1. MgFe2As [Cmcm, orthorhombic]: DFT-r2SCAN density 5.63 g/cm³, cohesive energy 3.68 eV/atom, states at Fermi level 0.323 per eV per atom
2. W2FeB6 [R-3m]: DFT-r2SCAN density 9.92 g/cm³, energy above competing phases 73 meV/atom, cohesive energy 6.66 eV/atom, states at Fermi level 0.28 per eV per atom